Relaxed structures from a DFT study of a Si dangling bond (backed by three C) near the interface of SiO2 on the polar faces of 4H-SiC

They can include metastable forms and reference structures, such as a clean host or a free molecule. Learned potentials proposed many of the starting structures, and made any amorphous part.

A reaction's end (C91H10O63SSi120), relaxed in r2SCAN:
285
Lattice="11.0972 0 0 -0.4268 11.089 0 -0.8096 0.6209 25.9901" pbc="T T T"
C 4.062 4.633 0.513
C 4.928 1.633 0.637
C 3.167 7.624 0.622
C 7.955 1.041 0.727
C 1.882 2.382 0.75
C 0.968 5.301 0.719
C 6.154 6.863 0.696
C 8.272 9.027 0.695
C 2.313 10.559 0.747
C 10.846 0.111 0.754
C 10.009 3.051 0.775
C 7.028 3.889 0.772
C 9.179 6.066 0.805
C 0.178 8.288 0.793
C 5.298 9.814 0.774
Si 3.622 2.896 1.23
Si 2.749 5.852 1.166
Si 6.591 2.174 1.34
Si 5.736 5.13 1.295
Si 7.85 7.321 1.346
Si 4.872 8.085 1.327
Si 1.89 8.817 1.334
Si 7.028 10.321 1.261
Si 1.454 0.66 1.369
Si 0.601 3.578 1.374
Si 8.733 4.317 1.382
Si -0.23 6.585 1.426
Si 9.978 9.499 1.369
Si 4.028 11.041 1.352
Si 9.628 1.364 1.485
C 2.743 5.842 3.119
C 6.587 2.15 3.227
C 3.612 2.896 3.156
C 5.722 5.111 3.192
C 7.869 7.318 3.227
C 4.87 8.071 3.21
C 1.897 8.805 3.223
C 7.026 10.311 3.182
C 4.027 11.035 3.232
C 1.461 0.667 3.25
C 9.594 1.387 3.32
C 0.611 3.608 3.253
C 8.729 4.356 3.254
C -0.229 6.571 3.28
C 9.993 9.52 3.251
Si 3.176 1.177 3.849
Si 5.302 3.385 3.836
Si 2.332 4.124 3.814
Si 7.431 5.593 3.849
Si 4.44 6.34 3.818
Si 1.488 7.072 3.844
Si 6.584 8.57 3.829
Si 6.163 0.428 3.852
Si 0.202 1.895 3.912
Si 8.291 2.632 3.882
Si 10.438 4.843 3.884
Si 9.574 7.803 3.882
Si 3.598 9.305 3.857
Si 0.611 10.026 3.872
Si 8.718 10.75 3.89
C 6.159 0.416 5.745
C 5.301 3.379 5.736
C 2.332 4.125 5.726
C 7.432 5.595 5.74
C 4.442 6.342 5.722
C 1.482 7.073 5.74
C 6.579 8.564 5.729
C 3.173 1.171 5.751
C 0.19 1.897 5.787
C 8.287 2.631 5.762
C 10.433 4.849 5.763
C 9.575 7.807 5.764
C 3.596 9.303 5.751
C 0.611 10.03 5.768
C 8.714 10.754 5.771
Si 1.47 0.669 6.399
Si 9.568 1.396 6.381
Si 6.575 2.137 6.37
Si 3.6 2.892 6.38
Si 0.629 3.629 6.377
Si 8.718 4.36 6.368
Si 5.718 5.11 6.355
Si 2.75 5.844 6.377
Si -0.227 6.578 6.369
Si 7.854 7.327 6.358
Si 4.873 8.066 6.365
Si 1.896 8.798 6.385
Si 10 9.531 6.394
Si 7.004 10.277 6.389
Si 4.026 11.024 6.382
C 8.719 4.359 8.245
C 5.713 5.112 8.238
C -0.226 6.583 8.245
C 7.849 7.333 8.233
C 1.465 0.673 8.289
C 9.564 1.394 8.254
C 6.568 2.128 8.252
C 3.597 2.886 8.278
C 0.63 3.631 8.256
C 2.743 5.843 8.276
C 4.872 8.065 8.26
C 1.893 8.798 8.276
C 9.998 9.536 8.279
C 7.001 10.28 8.28
C 4.021 11.02 8.277
Si 6.981 3.859 8.834
Si 9.148 6.116 8.827
Si 7.861 0.919 8.91
Si 4.867 1.652 8.928
Si 1.892 2.405 8.927
Si 10.027 3.109 8.853
Si 4.017 4.609 8.911
Si 1.037 5.348 8.916
Si 6.15 6.832 8.884
Si 3.174 7.566 8.914
Si 0.183 8.302 8.903
Si 8.283 9.046 8.901
Si 5.295 9.785 8.916
Si 2.317 10.525 8.912
Si -0.678 11.268 8.907
C 10.038 3.097 10.715
C 6.972 3.85 10.684
C 9.145 6.125 10.674
C 7.862 0.923 10.82
C 4.86 1.649 10.85
C 1.884 2.416 10.837
C 4.016 4.609 10.814
C 1.032 5.346 10.831
C 6.148 6.83 10.78
C 3.176 7.568 10.822
C 0.176 8.297 10.794
C 8.279 9.046 10.798
C 5.294 9.784 10.822
C 2.31 10.528 10.801
C -0.685 11.277 10.799
Si 8.722 4.36 11.111
Si 1.453 0.679 11.413
Si 6.583 2.162 11.436
Si 5.748 5.09 11.377
Si -0.28 6.562 11.414
Si 7.862 7.299 11.392
Si 1.88 8.803 11.418
Si 9.996 9.546 11.399
Si 7.004 10.281 11.439
Si 9.57 1.429 11.454
Si 3.584 2.899 11.49
Si 0.58 3.631 11.487
Si 2.748 5.843 11.461
Si 4.885 8.06 11.462
Si 4.006 11.001 11.473
C 8.747 4.35 12.831
C 5.781 5.073 13.248
C 1.454 0.68 13.272
C -0.311 6.539 13.316
C 7.873 7.267 13.293
C 1.864 8.803 13.291
C 9.995 9.565 13.272
C 7.004 10.281 13.33
C 9.561 1.458 13.434
C 6.588 2.169 13.356
C 3.571 2.911 13.44
C 2.769 5.856 13.375
C 4.902 8.055 13.406
C 4.004 10.981 13.399
C 0.545 3.64 13.468
Si 7.587 5.417 13.778
Si 9.57 7.822 13.843
Si 8.304 2.877 13.854
Si 4.545 6.297 13.928
Si 1.407 7.08 13.891
Si 0.601 10.047 13.891
Si 8.709 10.787 13.931
Si 6.152 0.43 13.96
Si 3.147 1.148 13.956
Si 0.203 1.879 14.006
Si 5.327 3.407 13.951
Si 10.15 4.806 13.966
Si 6.642 8.529 13.968
Si 3.544 9.221 14.028
Si 2.265 4.179 14.06
C 8.512 4.335 15.129
H 1.299 7.202 15.342
O 9.512 7.967 15.482
O 0.664 10.21 15.542
O 6.067 0.445 15.583
O 2.948 1.036 15.591
O 5.481 3.61 15.587
O 4.839 6.166 15.553
O 6.969 8.583 15.607
O 8.717 10.542 15.573
O 0.407 1.648 15.673
O 2.209 4.382 15.705
O 3.332 8.967 15.651
Si 8.463 9.033 16.137
Si 1.531 0.544 16.226
H 8.397 4.333 16.209
S -0.154 5.446 16.407
Si 5.232 4.913 16.52
H 9.848 6.09 16.837
H -0.516 4.272 16.947
H 10.341 1.635 17.044
Si 6.234 0.759 17.143
Si 2.476 5.134 17.144
O 2.534 6.751 17.091
Si 3.118 8.26 17.108
O 7.456 1.805 17.322
O 3.973 4.61 17.485
O 6.352 5.262 17.639
O 8.764 8.957 17.701
O 4.895 1.456 17.751
O 4.587 8.212 17.765
O 1.241 11.505 17.828
O 6.115 10.428 17.883
O 10.024 1.555 17.957
O 2.121 9.103 18.074
Si 8.609 2.161 18.396
O 1.652 4.578 18.428
O 8.75 3.788 18.539
Si 5.605 9.085 18.642
O 8.96 6.492 18.73
Si 1.511 10.331 18.942
Si 8.402 8.008 18.955
O 6.795 8.075 19.06
Si 4.613 2.2 19.168
Si 5.909 5.033 19.23
O 3.054 2.562 19.374
O 5.549 3.47 19.418
Si 8.711 5.082 19.522
Si 1.967 3.684 19.743
H 4.859 5.934 19.691
O 0.096 10.024 19.655
O 8.17 1.465 19.788
O 4.87 9.536 19.992
O 0.574 3.009 20.236
O 7.234 5.241 20.15
O 2.541 10.687 20.164
O 5.057 1.136 20.291
O 9.069 8.611 20.278
O 9.825 4.876 20.663
Si 4.091 10.759 20.678
Si -0.978 9.71 20.821
O 2.497 4.622 20.98
Si 8.683 1.176 21.289
Si -0.49 3.61 21.318
O 9.279 11.004 21.311
O 9.537 2.486 21.731
O 1.064 6.693 21.765
O -0.211 9.031 22.075
O 7.368 0.934 22.222
Si 1.665 5.253 22.226
O 4.536 10.663 22.234
O 0.415 4.228 22.532
Si 0.199 7.639 22.759
Si 5.632 11.531 23.074
O 9.963 6.802 23.195
O 2.515 5.543 23.567
O 5.221 1.583 23.82
O 8.83 4.463 24.09
O 1.134 7.922 24.054
O 4.093 3.706 24.217
O 9.76 2.033 24.311
O 5.084 5.989 24.317
O 3.934 8.18 24.265
O 6.672 8.253 24.272
O 2.386 10.115 24.327
O 8.709 10.374 24.326
O 6.163 10.665 24.317
O -0.003 11.241 24.323
O 2.621 1.581 24.355
Si 9.585 5.881 24.464
Si 3.683 5.18 24.63
Si 4.072 2.208 24.743
Si 5.32 7.515 24.819
Si 2.44 8.56 24.765
Si 7.316 9.672 24.835
Si 1.497 11.319 24.895
Si 9.63 11.627 24.881
Si 8.793 3.125 25.039
O 7.439 2.146 25.318
O -0.1 5.668 25.279
O 8.541 6.767 25.345
H 0.992 3.014 25.644
H 6.25 4.5 25.667
H -0.652 8.862 25.688
H 4.455 10.444 25.672

A reaction's end (C91H10O63SSi120), relaxed in r2SCAN:
285
Lattice="11.0972 0 0 -0.4268 11.089 0 -0.8096 0.6209 25.9901" pbc="T T T"
C 4.049 4.626 0.499
C 4.919 1.625 0.638
C 3.16 7.614 0.624
C 10.839 0.099 0.75
C 7.949 1.03 0.724
C 1.874 2.37 0.746
C 0.959 5.29 0.716
C 6.146 6.852 0.692
C 8.266 9.015 0.692
C 2.306 10.548 0.745
C 10.002 3.04 0.773
C 7.019 3.877 0.766
C 9.17 6.054 0.803
C 0.171 8.276 0.792
C 5.291 9.804 0.77
Si 3.612 2.887 1.223
Si 2.74 5.841 1.161
Si 6.583 2.162 1.336
Si 5.725 5.118 1.284
Si 7.841 7.309 1.341
Si 4.865 8.073 1.324
Si 1.883 8.806 1.332
Si 7.021 10.309 1.256
Si 4.021 11.031 1.349
Si 1.447 0.648 1.365
Si 0.593 3.567 1.37
Si 8.724 4.304 1.377
Si -0.239 6.572 1.423
Si 9.971 9.487 1.365
Si 9.621 1.352 1.481
C 2.733 5.828 3.117
C 1.452 0.653 3.248
C 6.578 2.135 3.224
C 3.602 2.883 3.153
C 5.712 5.096 3.185
C 7.859 7.304 3.224
C 4.862 8.057 3.208
C 1.888 8.79 3.222
C 9.984 9.506 3.248
C 7.017 10.296 3.179
C 4.018 11.02 3.229
C 9.586 1.372 3.317
C 0.603 3.593 3.251
C 8.719 4.34 3.251
C -0.239 6.556 3.277
Si 6.153 0.412 3.849
Si 3.167 1.162 3.845
Si 5.292 3.37 3.831
Si 2.323 4.11 3.811
Si 7.421 5.578 3.843
Si 4.431 6.325 3.813
Si 1.479 7.056 3.841
Si 6.574 8.556 3.826
Si 0.194 1.879 3.909
Si 8.281 2.616 3.877
Si 10.428 4.827 3.88
Si 9.564 7.789 3.877
Si 3.589 9.291 3.854
Si 0.602 10.011 3.869
Si 8.709 10.735 3.886
C 6.147 0.398 5.744
C 5.292 3.361 5.733
C 2.322 4.107 5.726
C 7.421 5.577 5.735
C 4.432 6.325 5.719
C 1.472 7.055 5.739
C 6.567 8.547 5.726
C 3.163 1.154 5.751
C 0.181 1.877 5.786
C 8.276 2.612 5.758
C 10.422 4.83 5.76
C 9.563 7.789 5.76
C 3.585 9.285 5.75
C 0.601 10.011 5.766
C 8.702 10.737 5.768
Si 1.462 0.648 6.398
Si 9.558 1.377 6.377
Si 6.564 2.118 6.367
Si 3.591 2.874 6.378
Si 0.619 3.609 6.372
Si 8.706 4.341 6.361
Si 5.707 5.091 6.351
Si 2.741 5.826 6.374
Si -0.238 6.56 6.363
Si 7.841 7.309 6.352
Si 4.861 8.048 6.363
Si 1.886 8.78 6.382
Si 9.988 9.514 6.389
Si 6.993 10.259 6.386
Si 4.013 11.006 6.383
C 6.557 2.106 8.249
C 8.705 4.336 8.238
C 5.7 5.091 8.236
C -0.239 6.563 8.241
C 7.834 7.314 8.227
C 1.457 0.647 8.291
C 9.553 1.373 8.25
C 3.589 2.865 8.28
C 0.62 3.608 8.252
C 2.733 5.823 8.275
C 4.858 8.044 8.261
C 1.882 8.776 8.275
C 9.985 9.517 8.274
C 6.988 10.261 8.279
C 4.006 10.998 8.284
Si 10.015 3.088 8.845
Si 6.966 3.836 8.829
Si 9.131 6.094 8.814
Si 7.85 0.898 8.908
Si 4.859 1.628 8.931
Si 1.884 2.38 8.923
Si 4.006 4.588 8.913
Si 1.027 5.325 8.904
Si 6.135 6.811 8.88
Si 3.16 7.546 8.917
Si 0.172 8.284 8.894
Si 8.269 9.027 8.896
Si 5.283 9.763 8.917
Si 2.305 10.496 8.924
Si -0.689 11.248 8.903
C 10.025 3.078 10.708
C 6.954 3.824 10.68
C 9.12 6.099 10.66
C 7.853 0.901 10.819
C 1.879 2.385 10.831
C 4.004 4.586 10.823
C 1.019 5.324 10.816
C 6.129 6.806 10.776
C 3.158 7.543 10.832
C 0.16 8.279 10.784
C 8.264 9.025 10.792
C 5.281 9.758 10.823
C 2.296 10.486 10.828
C -0.696 11.258 10.794
C 4.855 1.619 10.856
Si 8.7 4.334 11.098
Si 1.441 0.65 11.418
Si 9.56 1.41 11.45
Si 6.578 2.139 11.447
Si 5.739 5.067 11.383
Si -0.302 6.545 11.368
Si 7.841 7.279 11.38
Si 1.854 8.756 11.449
Si 9.982 9.53 11.39
Si 6.99 10.261 11.439
Si 3.579 2.867 11.488
Si 0.576 3.604 11.465
Si 2.728 5.818 11.46
Si 4.871 8.036 11.466
Si 3.998 10.97 11.486
C 8.708 4.319 12.821
C 1.446 0.647 13.276
C 5.781 5.051 13.258
C -0.348 6.523 13.251
C 7.848 7.252 13.276
C 9.979 9.552 13.259
C 6.987 10.263 13.329
C 9.559 1.442 13.427
C 6.594 2.15 13.378
C 3.574 2.87 13.427
C 0.547 3.614 13.432
C 2.744 5.821 13.384
C 4.884 8.027 13.408
C 1.821 8.727 13.373
C 3.995 10.944 13.412
Si 7.597 5.414 13.795
Si 9.534 7.812 13.815
Si 8.323 2.862 13.881
Si 10.153 4.783 13.864
Si 4.533 6.269 13.934
Si 1.342 6.972 13.914
Si 0.572 10.024 13.914
Si 8.693 10.775 13.923
Si 6.144 0.41 13.986
Si 3.142 1.113 13.96
Si 0.199 1.858 14.004
Si 5.324 3.382 13.959
Si 2.272 4.121 14.047
Si 6.622 8.513 13.969
Si 3.53 9.182 14.05
C 8.672 4.391 15.144
O 9.456 7.978 15.439
O 4.811 6.129 15.548
O 6.062 0.446 15.611
O 2.946 0.996 15.591
O 5.49 3.587 15.587
O 6.939 8.586 15.606
O 0.628 10.201 15.563
O 8.693 10.547 15.56
O 0.413 1.649 15.664
O 2.247 4.301 15.668
O 3.305 8.924 15.659
S 0.603 6.371 15.987
Si 8.434 9.041 16.128
Si 1.519 0.541 16.234
H 8.654 4.437 16.229
Si 5.171 4.872 16.532
H 0.395 7.572 16.555
H 10.404 1.75 17.103
Si 2.422 5.203 17.077
Si 6.279 0.835 17.157
Si 3.241 8.321 17.176
O 7.466 1.923 17.278
O 2.872 6.774 17.326
O 3.897 4.533 17.45
O 6.301 5.271 17.621
O 4.73 8.466 17.721
O 8.798 8.973 17.678
O 1.666 0.431 17.832
O 4.924 1.474 17.794
O 6.299 10.565 17.937
O 10.009 1.526 17.958
O 2.175 9.147 18.09
O 1.531 4.616 18.316
Si 8.622 2.205 18.379
O 8.786 3.819 18.52
O 8.976 6.51 18.677
Si 5.733 9.239 18.68
Si 8.454 8.024 18.94
Si 1.538 10.366 18.957
H 0.212 6.975 19.136
H 0.85 7.345 19.079
O 6.857 8.162 19.106
Si 4.571 2.272 19.173
Si 5.893 5.088 19.221
O 3.001 2.622 19.303
O 5.501 3.54 19.44
Si 8.72 5.117 19.483
Si 1.9 3.749 19.639
H 4.861 6.017 19.669
O 0.132 10.062 19.68
O 8.149 1.508 19.767
O 4.959 9.684 20.006
O 7.24 5.286 20.107
O 0.534 3.05 20.177
O 2.563 10.716 20.179
O 9.149 8.598 20.261
O 4.985 1.256 20.356
O 9.804 4.919 20.66
Si 4.102 10.845 20.702
Si -0.956 9.733 20.827
O 2.441 4.695 20.876
Si 8.677 1.201 21.261
Si -0.506 3.641 21.283
O 9.261 11.016 21.279
O 9.537 2.505 21.712
O 1.05 6.732 21.77
O -0.217 9.069 22.109
O 7.372 0.954 22.215
Si 1.656 5.28 22.173
O 4.527 10.709 22.257
O 0.418 4.245 22.494
Si 0.182 7.66 22.77
Si 5.647 11.557 23.083
O 9.949 6.815 23.2
O 2.53 5.544 23.51
O 5.248 1.605 23.85
O 8.827 4.456 24.088
O 1.116 7.915 24.075
O 4.067 3.698 24.213
O 9.758 2.024 24.304
O 5.081 5.977 24.312
O 3.922 8.164 24.264
O 6.661 8.248 24.268
O 2.382 10.101 24.327
O 8.712 10.359 24.324
O 6.173 10.669 24.313
O -0.004 11.237 24.321
O 2.628 1.562 24.35
Si 9.578 5.878 24.459
Si 3.668 5.179 24.604
Si 4.068 2.205 24.745
Si 5.313 7.504 24.814
Si 2.431 8.549 24.767
Si 7.314 9.664 24.829
Si 1.495 11.307 24.892
Si 9.627 11.618 24.874
Si 8.793 3.116 25.033
O 7.444 2.132 25.318
O -0.108 5.656 25.276
O 8.531 6.757 25.344
H 0.982 3.002 25.641
H 6.241 4.485 25.662
H -0.659 8.85 25.687
H 4.448 10.433 25.668

A reaction's end (C91H10O63SSi120), relaxed in r2SCAN:
285
Lattice="11.0972 0 0 -0.4268 11.089 0 -0.8096 0.6209 25.9901" pbc="T T T"
C 4.071 4.635 0.497
C 4.942 1.635 0.639
C 3.182 7.626 0.616
C 7.971 1.042 0.724
C 1.896 2.383 0.748
C 0.982 5.303 0.717
C 6.168 6.863 0.689
C 8.287 9.027 0.691
C 2.328 10.562 0.746
C 10.86 0.113 0.751
C 10.024 3.054 0.774
C 7.043 3.891 0.766
C 9.194 6.068 0.804
C 0.194 8.29 0.79
C 5.313 9.817 0.773
Si 3.636 2.898 1.224
Si 2.764 5.854 1.16
Si 6.606 2.176 1.337
Si 5.748 5.131 1.284
Si 7.864 7.322 1.341
Si 4.888 8.086 1.322
Si 1.906 8.819 1.33
Si 7.043 10.322 1.258
Si 1.469 0.662 1.367
Si 0.616 3.581 1.372
Si 8.748 4.319 1.379
Si -0.215 6.587 1.424
Si 9.993 9.501 1.365
Si 4.043 11.044 1.352
Si 9.643 1.366 1.483
C 2.76 5.845 3.116
C 1.478 0.67 3.248
C 6.605 2.153 3.224
C 3.63 2.9 3.153
C 5.739 5.113 3.185
C 7.886 7.321 3.224
C 4.888 8.073 3.206
C 1.915 8.807 3.22
C 10.01 9.523 3.247
C 7.044 10.313 3.18
C 4.044 11.037 3.231
C 9.612 1.39 3.319
C 0.629 3.611 3.251
C 8.746 4.358 3.252
C -0.211 6.574 3.278
Si 6.181 0.431 3.85
Si 3.194 1.18 3.846
Si 5.32 3.388 3.832
Si 2.35 4.127 3.811
Si 7.448 5.596 3.845
Si 4.458 6.342 3.814
Si 1.507 7.074 3.841
Si 6.602 8.573 3.826
Si 0.22 1.897 3.91
Si 8.309 2.634 3.88
Si 10.455 4.846 3.882
Si 9.592 7.806 3.878
Si 3.616 9.308 3.854
Si 0.629 10.028 3.869
Si 8.736 10.753 3.887
C 6.18 0.42 5.744
C 5.322 3.383 5.734
C 2.352 4.128 5.725
C 7.452 5.598 5.737
C 4.463 6.345 5.719
C 1.503 7.076 5.738
C 6.6 8.568 5.727
C 3.193 1.175 5.75
C 0.21 1.9 5.785
C 8.307 2.635 5.761
C 10.453 4.853 5.762
C 9.595 7.81 5.762
C 3.617 9.306 5.75
C 0.631 10.033 5.765
C 8.734 10.758 5.769
Si 1.491 0.672 6.396
Si 9.589 1.399 6.379
Si 6.595 2.141 6.37
Si 3.622 2.896 6.378
Si 0.649 3.632 6.375
Si 8.738 4.364 6.366
Si 5.739 5.113 6.353
Si 2.772 5.847 6.374
Si -0.206 6.582 6.366
Si 7.875 7.33 6.356
Si 4.894 8.07 6.362
Si 1.916 8.802 6.382
Si 10.02 9.535 6.392
Si 7.025 10.281 6.387
Si 4.046 11.029 6.382
C 8.741 4.363 8.244
C 5.736 5.115 8.237
C -0.203 6.588 8.243
C 7.872 7.337 8.233
C 1.488 0.676 8.287
C 9.587 1.397 8.252
C 6.591 2.132 8.253
C 3.622 2.891 8.278
C 0.653 3.634 8.255
C 2.768 5.846 8.274
C 4.895 8.069 8.258
C 1.915 8.803 8.273
C 10.021 9.541 8.277
C 7.024 10.285 8.28
C 4.044 11.027 8.279
Si 10.048 3.112 8.85
Si 7.004 3.863 8.835
Si 9.173 6.12 8.827
Si 7.884 0.923 8.911
Si 4.892 1.658 8.934
Si 1.919 2.407 8.922
Si 4.043 4.613 8.912
Si 1.061 5.353 8.911
Si 6.173 6.836 8.882
Si 3.196 7.571 8.91
Si 0.206 8.307 8.901
Si 8.306 9.052 8.9
Si 5.318 9.789 8.915
Si 2.341 10.529 8.911
Si -0.655 11.272 8.906
C 10.059 3.101 10.712
C 6.997 3.853 10.687
C 9.172 6.126 10.678
C 7.887 0.929 10.821
C 1.917 2.416 10.831
C 4.047 4.615 10.82
C 1.058 5.351 10.824
C 6.174 6.834 10.778
C 3.198 7.574 10.814
C 0.2 8.304 10.795
C 8.303 9.052 10.796
C 5.317 9.79 10.82
C 2.336 10.532 10.8
C -0.66 11.281 10.799
C 4.889 1.659 10.865
Si 8.742 4.361 11.11
Si 1.48 0.682 11.411
Si 5.781 5.097 11.387
Si -0.249 6.571 11.411
Si 7.888 7.305 11.388
Si 1.906 8.807 11.419
Si 10.019 9.551 11.403
Si 7.027 10.288 11.438
Si 9.594 1.431 11.455
Si 6.616 2.168 11.452
Si 3.61 2.909 11.503
Si 0.611 3.628 11.46
Si 2.775 5.85 11.454
Si 4.906 8.063 11.455
Si 4.032 11.007 11.476
C 8.751 4.348 12.835
C 1.483 0.683 13.27
C 5.827 5.082 13.264
C -0.277 6.55 13.326
C 7.901 7.278 13.283
C 1.89 8.807 13.294
C 10.019 9.569 13.277
C 7.023 10.288 13.326
C 9.589 1.458 13.438
C 6.631 2.179 13.385
C 0.57 3.632 13.413
C 2.797 5.864 13.358
C 4.919 8.055 13.391
C 4.03 10.992 13.398
C 3.592 2.93 13.474
Si 7.642 5.444 13.804
Si 8.364 2.887 13.891
Si 10.204 4.802 13.871
Si 4.571 6.297 13.926
Si 1.444 7.082 13.902
Si 9.587 7.831 13.86
Si 6.65 8.534 13.945
Si 0.625 10.05 13.888
Si 8.727 10.785 13.944
Si 6.175 0.434 13.977
Si 3.17 1.154 13.966
Si 0.231 1.88 13.996
Si 5.366 3.416 13.967
Si 2.248 4.209 14.049
Si 3.573 9.23 14.022
C 8.725 4.414 15.162
H 1.34 7.158 15.351
O 9.469 7.984 15.488
O 0.675 10.206 15.541
O 6.057 0.433 15.598
O 2.959 1.028 15.596
O 5.574 3.618 15.595
O 4.843 6.145 15.55
O 6.92 8.581 15.581
O 3.374 8.983 15.645
O 8.695 10.531 15.582
O 0.43 1.659 15.658
O 1.955 4.53 15.654
Si 8.397 9.026 16.147
Si 1.533 0.547 16.224
H 8.703 4.456 16.249
Si 5.2 4.889 16.53
H 10.348 1.792 17.07
Si 2.422 5.154 17.087
O 2.675 6.755 17.09
H 0.429 8.166 17.07
Si 3.218 8.279 17.109
Si 6.187 0.775 17.161
O 7.39 1.836 17.334
O 3.866 4.473 17.341
S -0.135 7.092 17.623
O 4.82 1.443 17.742
O 6.221 5.276 17.719
O 4.689 8.225 17.742
O 8.564 8.945 17.722
O 1.224 11.491 17.821
O 9.972 1.571 17.934
O 6.086 10.478 17.942
O 2.249 9.151 18.095
O 1.548 4.632 18.347
Si 8.558 2.152 18.407
O 8.632 3.76 18.634
H 0.705 7.086 18.666
Si 5.582 9.141 18.709
O 8.628 6.423 18.824
Si 1.507 10.333 18.944
Si 8.315 7.991 19.008
Si 4.459 2.193 19.137
O 2.887 2.541 19.273
Si 5.758 5.028 19.297
O 6.737 8.189 19.288
O 5.338 3.485 19.418
Si 8.517 5.033 19.627
O 0.078 9.975 19.596
Si 1.845 3.706 19.653
H 4.71 5.956 19.712
O 8.144 1.383 19.771
O 4.703 9.573 19.971
O 0.438 3.081 20.156
O 2.428 10.725 20.236
O 4.915 1.177 20.303
O 7.043 5.12 20.286
O 9.114 8.547 20.28
Si 3.991 10.795 20.71
O 9.665 4.888 20.752
Si -0.964 9.675 20.796
O 2.429 4.604 20.901
Si 8.673 1.124 21.269
Si -0.579 3.623 21.31
O 9.286 10.965 21.291
O 9.503 2.447 21.721
O 1.058 6.675 21.74
O -0.168 9.032 22.055
O 7.359 0.883 22.207
Si 1.642 5.221 22.184
O 4.5 10.677 22.243
O 0.382 4.213 22.501
Si 0.22 7.636 22.744
Si 5.626 11.515 23.073
O 9.98 6.816 23.199
O 2.522 5.492 23.515
O 5.244 1.578 23.834
O 1.171 7.903 24.033
O 8.846 4.468 24.09
O 4.124 3.702 24.22
O 9.782 2.042 24.31
O 5.08 5.994 24.3
O 3.954 8.194 24.26
O 6.693 8.243 24.27
O 2.391 10.116 24.323
O 8.714 10.385 24.322
O 6.159 10.643 24.312
O 0.008 11.243 24.323
O 2.638 1.583 24.355
Si 9.603 5.887 24.461
Si 3.684 5.175 24.604
Si 4.089 2.206 24.745
Si 5.333 7.515 24.811
Si 2.457 8.562 24.757
Si 7.327 9.669 24.829
Si 1.508 11.322 24.893
Si 9.642 11.633 24.877
Si 8.811 3.129 25.036
O 7.461 2.142 25.316
O -0.082 5.668 25.276
O 8.561 6.771 25.345
H 1.005 3.016 25.642
H 6.265 4.5 25.661
H -0.636 8.864 25.685
H 4.469 10.448 25.671
